rutile NbO2 (P42/mnm) (at 6 GPa) was studied in WC (remark: doubtful: it includes the strain energy of another functional's geometry), where its enthalpy relative to the fluorite phase equals -120.8 meV/atom.

CaF2 (Pnma) (P = 2.5 GPa) was studied in PBEsol+D3(BJ), where its enthalpy relative to the fluorite phase equals 5.810 meV/atom.